Simulation summary

[CCSD(T)//ωB97X-D3(BJ)] the gas-phase dissociative ionization e⁻ + Co(SiCl3) → Co + SiCl3⁺ + 2 e⁻ (remark: not checked against measurements): thermochemical threshold energy at 0 K = 10.64 eV
[B2GP-PLYP-D3(BJ)//ωB97X-D3(BJ)] the gas-phase dissociative ionization e⁻ + HfEt(NMe2) → HfEt + NMe2⁺ + 2 e⁻ (remark: not checked against measurements; the spin-orbit correction may lower a closed shell slightly too much; a ground state's spin is unsure; the ion is taken intact, though it has a lower isomer): thermochemical threshold energy at 0 K = 12.93 eV
[PBE0-D3(BJ)//ωB97X-D3(BJ)] gas-phase dissociative ionization e⁻ + PH2Et → PH2 + C2H5⁺ + 2 e⁻ (remark: not checked against measurements): thermochemical threshold energy at 0 K = 11.01 eV
[PBE0-D3(BJ)//ωB97X-D3(BJ)] gas-phase dissociative electron attachment e⁻ + Hf(NMe2)2(OMe) → Hf(NMe2)(OMe) + NMe2⁻ (remark: not checked against measurements): thermochemical threshold energy at 0 K = 3.36 eV